Computed values

compound & symmetry & system & method & substitution energy E_sub [eV] \\
\hline
Zr₂Ti₃N₅ & R-3m, #166 & Bi_Zr, 1 in 8 & PET-MAD-S 1.6 (machine-learned potential) & 7.67 \\
BiSbSe₂Te & Cm, #8 & S_Se (site 1 of 4), 1 in 12 & DFT (LDA) & -0.04 \\